| crystal | space group | case | functional | remark | energy of substitution [eV] |
|---|---|---|---|---|---|
| AgGa$_2$Se$_4$ | P$\bar{4}$2m | Au$_{Ag}$ center, 1 in 4 | r2SCAN+rVV10 | - | 0.37 |
| ordered InP$_{0.5}$As$_{0.25}$Sb$_{0.25}$ | Cm | S$_{As}$ center (site 2 of 2), 1 in 4 | SG4 | - | -0.09 |
| SrCa$_2$Pt$_9$ | R$\bar{3}$m | Na$_{Sr}$ center, 1 in 4 | DFT-r2SCAN | doubtful | 2.12 |
| ordered Sn$_{0.25}$Si$_{0.25}$Ge$_{0.5}$ | Pmc2$_1$ | Al$_{Sn}$ center (site 2 of 2), 1 in 8 | BEEF-vdW | doubtful: it includes the strain energy of another functional's geometry | -0.20 |
| hexagonal GeSb4Te7 | P-3m1 | Na substituting for Sb (site 2 of 2), 1 in 16 | PET-OMat-S (machine-learned potential) | doubtful: it includes the strain energy of another functional's geometry | -0.63 |
| RuAl$_2$ | Fddd | Au$_{Al}$ center, 1 in 16 | WC | doubtful: it includes the strain energy of another functional's geometry | 1.98 |
| NbVP | P31m | Mo$_{V}$ center, 1 in 9 | DFT (LDA) | doubtful: it includes the strain energy of another functional's geometry | 0.55 |
| Ruddlesden-Popper Ba2ZrO4 | I4/mmm | Pt substituting for Zr, 1 in 5 | DFT-PBEsol | - | 8.16 |